DFT results

NbCo₃ in P6₃mc / revPBE / μ_spin(Nb): 0.34 μB / μ_spin(Co): 1.51 μB
C15 NbCo₂ in Fd-3m / MS2 / μ_spin(Nb): 0.00 μB / μ_spin(Co): 1.05 μB
C14 NbMn₂ / optB88-vdW / μ_spin(Nb): 0.02 μB / μ_spin(Mn): 0.83 μB